DFT results

crystal & case & method & remark & result \\
\hline
Ge(111), with one Cl on each top Ge atom, after adsorbing 1.6 Cl per nm² & reaction HCl(g) → Cl(surface) + 1/2 H2(g), 1.25 nm² cell & HSE06//r2SCAN+rVV10 & r2SCAN+rVV10 missed its lab check on metals; a rebuilt layer, which a real surface needn't reach & mean reaction energy (from zero up to this coverage) 0.68 eV \\
pristine CoSi₂(111) slab with Si-Co-Si trilayer termination after S adsorption at 0.9 per nm² & reaction H2S(g) → S(surface) + H2(g), in-plane supercell area: 1.10 nm2 & rev-vdW-DF2//r2SCAN+rVV10 & not checked against measurements & mean reaction energy (from zero up to this coverage) -1.12 eV \\
initially bare α-Al₂O₃(1-102) with 1.6 × 10¹⁴ O atoms/cm² each replaced by 2 F & reaction O(surface) + F2(g) → 2 F(surface) + 1/2 O2(g), in-plane supercell area: 1.22 nm2 & rev-vdW-DF2//r2SCAN+rVV10 & not checked against measurements; a rebuilt layer, which a real surface needn't reach & mean reaction energy (from zero up to this coverage) -4.99 eV \\
Si(111)(2×2) + 15.6 Cl/nm², adsorbed on the bare adatom–rest-atom surface & reaction Cl(g) → Cl(surface), in-plane supercell area: 1.53 nm2 & r2SCAN+rVV10 & this method missed its lab check on metals; a rebuilt layer, which a real surface needn't reach & mean reaction energy (from zero up to this coverage) -3.36 eV \\
rearranged, initially bare monoclinic ZrO₂(001) surface at an adsorbed HF coverage of 5.6 nm⁻² & reaction HF(g) → HF(surface, split or whole), in-plane supercell area: 1.07 nm2 & (RPA+rSE)@PBEsol//r2SCAN+rVV10 & not checked against measurements; a rebuilt layer, which a real surface needn't reach; rSE may overbind here & mean reaction energy (from zero up to this coverage) -2.16 eV \\
(0001)-oriented GaN with OH (θ = 0.75) and H₂O (θ = 0.25) preadsorbed on separate top Ga atoms, plus HCl adsorbed at an areal density of 3.8 × 10¹⁴ cm⁻² & reaction HCl(g) → HCl(surface, split or whole), in-plane supercell area: 1.05 nm2 & rev-vdW-DF2//r2SCAN+rVV10 & not checked against measurements; a rebuilt layer, which a real surface needn't reach; the polar slab has an unscreened field; the starting surface has a lower form & mean reaction energy (from zero up to this coverage) -1.49 eV; mean reaction energy (from 1.9 per nm² up to this coverage) -1.31 eV \\
initially bare ZrN(100), after replacing 1.2 N per nm² by 3 F each & reaction N(surface) + 3/2 F2(g) → 3 F(surface) + 1/2 N2(g), 0.84 nm² cell & rev-vdW-DF2//r2SCAN+rVV10 & not checked against measurements & mean reaction energy (from zero up to this coverage) -11.30 eV \\
clean (001) surface of anatase TiO₂ with 3.1 O nm⁻² exchanged for Cl at a ratio of 2 Cl per O & reaction O(surface) + 2 HCl(g) → 2 Cl(surface) + H2O(g), in-plane supercell area: 1.28 nm2 & RPBE//r2SCAN+rVV10 & not checked against measurements; a rebuilt layer, which a real surface needn't reach; the starting surface has a lower form & mean reaction energy (from 1.6 per nm² up to this coverage) -0.38 eV \\
hexagonal La₂O₃(0001), initially bare, with 1.7 O per nm² each replaced by 2 Br & reaction O(surface) + Br2(g) → 2 Br(surface) + 1/2 O2(g), in-plane supercell area: 1.20 nm2 & rev-vdW-DF2//r2SCAN+rVV10 & not checked against measurements & mean reaction energy (from zero up to this coverage) -0.91 eV \\
diamond(100)-(2×1), with one H on each dimer atom, after replacing 1.0 H per nm² by Cl & reaction H(surface) + 1/2 Cl2(g) → Cl(surface) + 1/2 H2(g), 1.01 nm² cell & RPBE//r2SCAN+rVV10 & r2SCAN+rVV10 missed its lab check on metals & mean reaction energy (from zero up to this coverage) 0.02 eV \\
F/GaAs(110) with 3.0 F atoms nm⁻² adsorbed on the originally clean surface & reaction 1/2 F2(g) → F(surface), in-plane supercell area: 1.35 nm2 & rev-vdW-DF2//r2SCAN+rVV10 & r2SCAN+rVV10 missed its lab check on metals; a rebuilt layer, which a real surface needn't reach & mean reaction energy (from zero up to this coverage) -3.44 eV; mean reaction energy (from 1.5 per nm² up to this coverage) -3.77 eV \\
initially bare Ru(10-10), after adsorbing 2.2 S per nm² & reaction 1/2 S2(g) → S(surface), 0.92 nm² cell & r2SCAN+rVV10 & this method missed its lab check; r2SCAN+rVV10's magnetism here may be an artefact & mean reaction energy (from zero up to this coverage) -3.75 eV; mean reaction energy (from 1.1 per nm² up to this coverage) -3.73 eV \\
N-adsorbed Rh(111) (θ = 16.1 N/nm², initially adsorbate-free surface) & reaction N(g) → N(surface), in-plane supercell area: 0.75 nm2 & rev-vdW-DF2//r2SCAN+rVV10 & r2SCAN+rVV10 missed its lab check; a rebuilt layer, which a real surface needn't reach; r2SCAN+rVV10's magnetism here may be an artefact & mean reaction energy (from zero up to this coverage) -4.72 eV \\
rearranged form of bare C54-TiSi₂(001), after adsorbing 5.1 S per nm² & reaction 1/2 S2(g) → S(surface), in-plane supercell area: 1.57 nm2 & r2SCAN+rVV10 & not checked against measurements; a rebuilt layer, which a real surface needn't reach & mean reaction energy (from zero up to this coverage) -2.82 eV; mean reaction energy (from 3.8 per nm² up to this coverage) -2.68 eV \\
initially bare α-MoO3(010), after replacing 3.1 O per nm² by S & reaction O(surface) + 1/2 S2(g) → S(surface) + 1/2 O2(g), in-plane supercell area: 1.29 nm2 & rev-vdW-DF2//r2SCAN+rVV10 & not checked against measurements; the slab may be too thin & mean reaction energy (from zero up to this coverage) 1.51 eV \\
initially bare W(110), after adsorbing 3.5 N per nm² & reaction 1/2 N2(g) → N(surface), 0.85 nm² cell & r2SCAN+rVV10 & this method missed its lab check & mean reaction energy (from zero up to this coverage) -2.27 eV; mean reaction energy (from 1.2 per nm² up to this coverage) -2.33 eV \\
SrTiO₃(001) (tetragonal, TiO₂-terminated), bare before adsorption of 0.8 HF per nm² & reaction HF(g) → HF(surface, split or whole), in-plane supercell area: 1.21 nm2 & rev-vdW-DF2//r2SCAN+rVV10 & not checked against measurements & mean reaction energy (from zero up to this coverage) -1.89 eV \\
initially bare InP(110), after adsorbing 4.1 I per nm² & reaction 1/2 I2(g) → I(surface), 1.47 nm² cell & rev-vdW-DF2//r2SCAN+rVV10 & r2SCAN+rVV10 missed its lab check on metals; a rebuilt layer, which a real surface needn't reach & mean reaction energy (from zero up to this coverage) -1.34 eV; mean reaction energy (from 2.7 per nm² up to this coverage) -1.40 eV \\
fluorinated monoclinic HfO2(001), with 7.6 bridging F per nm², after replacing 3.8 O per nm² by 2 F each & reaction O(surface) + 2 HF(g) → 2 F(surface) + H2O(g), 1.05 nm² cell & rev-vdW-DF2//r2SCAN+rVV10 & not checked against measurements; the starting surface has a lower form & mean reaction energy (from zero up to this coverage) -1.59 eV; mean reaction energy (from 2.8 per nm² up to this coverage) -1.48 eV \\
initially bare Si₀.₅Ge₀.₅(100)-p(2×2) with buckled dimers after adsorption of 9.8 O per nm² & reaction 1/2 O2(g) → O(surface), in-plane supercell area: 1.23 nm2 & r2SCAN+rVV10 & this method missed its lab check on metals; a rebuilt layer, which a real surface needn't reach; one random arrangement of the alloy & mean reaction energy (from zero up to this coverage) -4.20 eV; mean reaction energy (from 6.5 per nm² up to this coverage) -4.25 eV \\
S-adsorbed Mo(211) (θ = 1.0 S/nm², initially adsorbate-free surface) & reaction H2S(g) → S(surface) + H2(g), in-plane supercell area: 0.97 nm2 & rev-vdW-DF2//r2SCAN+rVV10 & r2SCAN+rVV10 missed its lab check; r2SCAN+rVV10's magnetism here may be an artefact & mean reaction energy (from zero up to this coverage) -2.76 eV \\
F-adsorbed Nb(110) (θ = 4.3 F/nm², initially adsorbate-free surface) & reaction HF(g) → F(surface) + 1/2 H2(g), in-plane supercell area: 0.92 nm2 & rev-vdW-DF2//r2SCAN+rVV10 & r2SCAN+rVV10 missed its lab check & mean reaction energy (from zero up to this coverage) -2.05 eV \\
I/TiN(100) with 8.4 I atoms nm⁻² adsorbed on the originally clean surface & reaction 1/2 I2(g) → I(surface), in-plane supercell area: 0.71 nm2 & r2SCAN+rVV10 & not checked against measurements & mean reaction energy (from zero up to this coverage) -1.35 eV; mean reaction energy (from 5.6 per nm² up to this coverage) -0.39 eV \\
initially bare 4H-SiC(11-20) after adsorption of 3.7 Br per nm² & reaction 1/2 Br2(g) → Br(surface), in-plane supercell area: 1.07 nm2 & rev-vdW-DF2//r2SCAN+rVV10 & r2SCAN+rVV10 missed its lab check on metals & mean reaction energy (from zero up to this coverage) -1.73 eV; mean reaction energy (from 1.9 per nm² up to this coverage) -1.63 eV \\
rearranged form of fluorinated wurtzite ZnO(10-10), with F, after replacing 0.7 O per nm² by 2 F each & reaction O(surface) + 2 HF(g) → 2 F(surface) + H2O(g), 1.34 nm² cell & r2SCAN+rVV10 & not checked against measurements & mean reaction energy (from zero up to this coverage) -0.91 eV \\
initially bare MgO(100) with 0.7 O per 100 Å² replaced by S & reaction O(surface) + 1/2 S2(g) → S(surface) + 1/2 O2(g), in-plane supercell area: 1.41 nm2 & HSE06//r2SCAN+rVV10 & not checked against measurements & mean reaction energy (from zero up to this coverage) 1.70 eV \\
β-Si3N4(10-10) with 4.5 NH2 and 4.5 NH per nm², after replacing 3.0 NH2 per nm² by Cl & reaction NH2(surface) + HCl(g) → Cl(surface) + NH3(g), 1.32 nm² cell & RPBE//r2SCAN+rVV10 & not checked against measurements & mean reaction energy (from zero up to this coverage) -0.24 eV; mean reaction energy (from 1.5 per nm² up to this coverage) -0.18 eV \\